When MgC2 (P42/mnm) (+0.8% biaxial strain in the (001) plane) is calculated with HSE06, the optical absorption threshold at 10 per micron is 5.814 eV, the 589 nm reflectivity is 11.39 %, the n(589 nm) is 2.019, the 589 nm extinction coefficient is 0.000, the n(193 nm) is 2.871 and the 193 nm extinction coefficient is 1.181. We ran r2SCAN on BeMg3TeS3 (Amm2, #38) and found that its optical absorption threshold at 10 per micron is 4.271 eV, its 589 nm reflectivity is 15.14 %, its n(589 nm) is 2.274, its 589 nm extinction coefficient is 0.000, its n(193 nm) is 2.713 and its 193 nm extinction coefficient is 1.692. We ran r2SCAN on BN (F-43m) (+2.4% shear strain between [110] and [001]) and found that its optical absorption threshold at 10 per micron is 9.438 eV, its 589 nm reflectivity is 12.75 %, its n(589 nm) is 2.111, its 589 nm extinction coefficient is 0.000, its n(193 nm) is 2.337 and its 193 nm extinction coefficient is 0.000. As measured, unstrained BN (zincblende, F-43m) has a refractive index of 2.117 (nominally at 540-590 nm). We ran TASK on ZnHF (Pmn2_1, #31) and found that its optical absorption threshold at 10 per micron is 4.566 eV, its 589 nm reflectivity is 8.846 %, its n(589 nm) is 1.847, its 589 nm extinction coefficient is 0.000, its n(193 nm) is 1.299 and its 193 nm extinction coefficient is 0.696. We ran r2SCAN on Cs6OS2 (P-3m1, #164) (pressure: 0.5 GPa) and found that its optical absorption threshold at 10 per micron is 3.163 eV, its 589 nm reflectivity is 13.72 %, its n(589 nm) is 2.177, its 589 nm extinction coefficient is 0.000, its n(193 nm) is 1.444 and its 193 nm extinction coefficient is 0.887. We ran r2SCANh on RbKCdO2 (I4mm, #107) (+1.5% equibiaxial strain in (001)) and found that its optical absorption threshold at 10 per micron is 3.912 eV, its 589 nm reflectivity is 8.997 %, its n(589 nm) is 1.857, its 589 nm extinction coefficient is 0.000, its n(193 nm) is 1.277 and its 193 nm extinction coefficient is 1.290. We ran HSE06 on AuAlSnSe4 (C2, #5) (C2 ordered phase) and found that its optical absorption threshold at 10 per micron is 1.380 eV, its 589 nm reflectivity is 28.97 %, its n(589 nm) is 3.124, its 589 nm extinction coefficient is 0.764, its n(193 nm) is 2.076 and its 193 nm extinction coefficient is 2.008. We ran M05-2X on La2PbI2 (R-3m, #166) (+1% equibiaxial strain in (001)) and found that its optical absorption threshold at 10 per micron is 3.055 eV, its 589 nm reflectivity is 22.14 %, its n(589 nm) is 2.778, its 589 nm extinction coefficient is 0.000, its n(193 nm) is 2.485 and its 193 nm extinction coefficient is 1.675.